When ZrPtPd₂ (space group Cmcm) is calculated with PBEsol, the resistivity ρ at 300 K is 17.2 uOhm cm.

We ran PBEsol on YNi2Zn (space group R-3m) and found that its resistivity ρ at 300 K is 13.8 uOhm cm.

We ran PBEsol on Y₂AuPd (space group Fm3̄m) and found that its resistivity ρ at 300 K is 23.7 uOhm cm.

When SrMg₂AuGa (space group I4mm) is calculated with r2SCAN, the resistivity ρ at 300 K is 18.7 uOhm cm.

We ran r2SCAN on TaCuAl (space group Imma) and found that its resistivity ρ at 300 K is 23.0 uOhm cm.

We ran r2SCAN on LuTiN₂ (space group R3̄m) (with the lattice vectors of YTiN₂) and found that its resistivity ρ at 300 K is 28.0 uOhm cm.

When NiAlGe (space group P4/nmm) is calculated with PBEsol, the resistivity ρ at 300 K is 14.7 uOhm cm.

When TaMo (space group Amm2) is calculated with PBEsol, the resistivity ρ at 300 K is 7.3 uOhm cm.

We ran PBEsol on α-VIr (space group Cmmm) and found that its resistivity ρ at 300 K is 20.8 uOhm cm.

When Hf₃TaN₄ (space group Pmm2) (uniaxial strain ε = +2.25% along [100]) is calculated with PBEsol, the resistivity ρ at 300 K is 18.7 uOhm cm.

We ran r2SCAN on Hf2ZrC3 (space group I4/mmm) and found that its resistivity ρ at 300 K is 16.2 uOhm cm.

We ran r2SCAN on ZrCuAl2 (space group P4/mmm) and found that its resistivity ρ at 300 K is 14.0 uOhm cm.